Computed values

| compound | space group | system | method | remark | result |
|---|---|---|---|---|---|
| orthorhombic Bi3AlO6 | Cmc2_1, #36 | - | HSE06 | - | volume per atom 15.5 Å3/atom |
| InGa2AlO6 | C2/c | - | HSE06 | - | calculated band gap 3.88 eV |
| monoclinic PbBiVO5 | C2/m, #12 | - | r2SCAN | - | D_calc 7.45 g/cm³; formation energy with respect to competing phases 9 meV/atom; cohesive energy 4.91 eV/atom |
| Nb4N5 | I4/m | - | r2SCAN+rVV10 | metallic, and in good metals electrons carry most of the heat | electronic thermal conductivity at room temperature from the Wiedemann–Franz law (r2SCAN) 6.70 W m-1 K-1; Debye average elastic wave velocity (v_m) 5.38 km s⁻¹; longitudinal sound velocity along the fastest direction 9.78 km s⁻¹; minimum sound velocity over all directions 4.30 km s⁻¹; longitudinal acoustic impedance of the polycrystalline aggregate 62.0 MRayl; Cahill–Watson–Pohl κ_L,min at room temperature 1.47 W m-1 K-1 |
| tetragonal Co2Al3 | I4/mmm, #139 | - | r2SCAN, from the Fermi surface | - | mean plasma frequency 3.71 eV |
| Fe3Al2Si4 | Cmcm | pair: Al Si | PET-OMATPES, in a cluster expansion on structures that the potential relaxed and DFT didn't | or higher | onset temperature of the fully disordered phase (ML-potential cluster expansion) 4000 K |
| hexagonal Zr6FeTe2 | P-62m, #189 | (10-10) surface plane | r2SCAN | - | fluorine adsorption energy calculated with the r²SCAN functional -2.90 eV |
| CaYSbSe4 | P2/m | - | r2SCAN+rVV10 | - | volume per atom 28.0 Å3/atom |
| CdIn2SnAs4 | I-42m | - | HSE06+D3 | - | calculated band gap 0.51 eV |
| monoclinic V3Si2O8 | P2_1/c, #14 | (100) surface plane | r2SCAN | - | ionization potential 4.90 eV |
| Co3Si2 | P-3m1 | - | r2SCAN | - | average formation energy E_f for a vacancy set 2.06 eV |
| orthorhombic TaCuSi | Pnma, #62 | - | r2SCAN | - | magnetization M 0.00 μB per atom |